First-principles data

r²SCAN+rVV10 run on Mo(110) surface with a 1/2 ML (2×1) oxygen overlayer in threefold sites, surface Mo atom (bonded to 2 O and 10 Mo, and to O of the adsorbate; 1.1 Å below the adsorbate-free surface's top heavy atom) beside reacted SiMe3(OEt) (split into C3H9Si (on O) and C2H5O (on Mo)), coverage 0.89 per nm² (remark: other products may be lower) finished: minimum bond distance r_min(Mo–O) = 2.03 Å, longest Mo–O bond = 2.25 Å, shortest Mo-Mo bond distance = 2.67 Å, maximum bond distance r_max(Mo–Mo) = 3.18 Å, interatomic distance of the Mo-O bond (substrate to adsorbate) = 2.22 Å